## Br-terminated Si(100)-(2×1) (one Br per dimer atom), C atom (in CH3AlCl; bonded to 3 H and Al) of reacted AlMe2Cl (split into CH3AlBrCl (with Br from the slab, with no bond to the surface) and CH3 (on Si)), coverage 0.85 per nm²
r2SCAN+rVV10 results
remark: other products may be lower
internuclear distance of the carbon-hydrogen bond: 1.09 angstrom
internuclear distance of the carbon-aluminum bond: 1.93 angstrom
height relative to the topmost heavy atom of the surface before adsorption: 2.7 angstrom

## adsorbate-free Mo (110) facet, C atom (bonded to 3 H and C; C-C 1.52 Å) of intact adsorbed Hf(OEt)4, coverage 0.65 per nm²
r2SCAN+rVV10 results
internuclear distance of the carbon-hydrogen bond: 1.09 angstrom
height relative to the topmost heavy atom of the surface before adsorption: 4.1 angstrom

## clean GaN(10-10), C atom (in C6H16NSi; bonded to H, 2 C and N; one of 2 alike) of reacted SiH3(NiPr2) (split into C6H16NSi (on Ga and N) and H (on Ga)), coverage 1.01 per nm²
r2SCAN+rVV10 results
remark: other products may be lower
internuclear distance of the carbon-hydrogen bond: 1.09 angstrom
smallest bonded C–C distance: 1.52 angstrom
largest bond length d(C–C): 1.54 angstrom
internuclear distance of the carbon-nitrogen bond: 1.52 angstrom
height relative to the topmost heavy atom of the surface before adsorption: 3.1 angstrom

## (0001)-oriented β-Si3N4 with surface concentrations of 6.0 × 10¹⁴ NH2/cm² and 6.0 × 10¹⁴ NH/cm², C atom (in a molecule with no bond to the surface; bonded to 2 H, C and Si) of intact adsorbed (3-aminopropyl)triethoxysilane, coverage 0.67 per nm²
r2SCAN+rVV10 results
internuclear distance of the carbon-hydrogen bond: 1.10 angstrom
d(C–C): 1.53 angstrom
internuclear distance of the carbon-silicon bond: 1.85 angstrom
height relative to the topmost heavy atom of the surface before adsorption: 2.9 angstrom

## C (space group Fd-3m), H-C pair (H_i–C_i), charge 0, Cs symmetry
PBEsol at r2SCAN's lattice results
length of the defect's C-H bond: 1.029 angstrom

## adsorbate-free Al (111) facet, C atom (in C8H13Pt; bonded to 3 H and C) of the adsorbed product of the step Pt(MeCp)Me3 → Pt(MeCp)Me2* + Me*, coverage 0.91 per nm²
r2SCAN+rVV10 results
remark: the product may have lower forms
internuclear distance of the carbon-hydrogen bond: 1.09 angstrom
d(C–C): 1.49 angstrom
height relative to the topmost heavy atom of the surface before adsorption: 4.8 angstrom

## clean InAs(110), C atom (in CH3; bonded to 3 H, and to In of the surface) of the adsorbed product of the step AlMe3 → AlMe2* + Me*, coverage 0.64 per nm²
r2SCAN+rVV10 results
remark: the product may have lower forms
internuclear distance of the carbon-hydrogen bond: 1.09 angstrom
r(C_ads–In_surf): 2.17 angstrom
height relative to the topmost heavy atom of the surface before adsorption: 1.7 angstrom

## clean AlN(10-10), C atom (in C5H16NSi2; bonded to 3 H and Si; one of 5 alike) of reacted SiMe3(NHSiMe3) (split into C5H16NSi2 (on Al and N) and CH3 (on Al)), coverage 0.59 per nm²
r2SCAN+rVV10 results
remark: other products may be lower
internuclear distance of the carbon-hydrogen bond: 1.09 angstrom
internuclear distance of the carbon-silicon bond: 1.87 angstrom
height relative to the topmost heavy atom of the surface before adsorption: 2.9 angstrom

## bare (111) surface of cubic bixbyite In2O3, C atom (bonded to 3 H and Si; C-Si 1.88 Å) of intact adsorbed SiMe2(NMe2)2, coverage 0.56 per nm²
r2SCAN+rVV10 results
internuclear distance of the carbon-hydrogen bond: 1.09 angstrom
height relative to the topmost heavy atom of the surface before adsorption: 3.7 angstrom

## HfO2(-111) (monoclinic, clean surface), C atom (in C3H5O2; bonded to 3 H and C) of reacted EtCOOH (split into C3H5O2 (on Hf) and H (on O)), coverage 0.76 per nm²
r2SCAN+rVV10 results
remark: other products may be lower
internuclear distance of the carbon-hydrogen bond: 1.09 angstrom
d(C–C): 1.52 angstrom
height relative to the topmost heavy atom of the surface before adsorption: 2.8 angstrom

## (2×2)-O/Ru(0001) (0.25 ML, hcp hollow), C atom (bonded to 2 H, N and C; C-N 1.46 Å, C-C 1.53 Å; one of 5 alike) of intact adsorbed Hf(NEt2)4, coverage 0.57 per nm²
r2SCAN+rVV10 results
internuclear distance of the carbon-hydrogen bond: 1.10 angstrom
height relative to the topmost heavy atom of the surface before adsorption: 5.1 angstrom

## (101)-oriented α-cristobalite SiO2 with a single-silanol surface concentration of 4.9 × 10¹⁴ cm⁻², C atom (in C4H10InO3; bonded to 2 H, C and In) of the adsorbed product of the step O-InEt2* + O3 → O-InEt(OOOEt)* (earlier: InEt3 binds at O-H and loses Et as C2H6), coverage 0.61 per nm²
r2SCAN+rVV10 results
remark: the product may have lower forms
internuclear distance of the carbon-hydrogen bond: 1.09 angstrom
d(C–C): 1.53 angstrom
internuclear distance of the carbon-indium bond: 2.14 angstrom
height relative to the topmost heavy atom of the surface before adsorption: 2.4 angstrom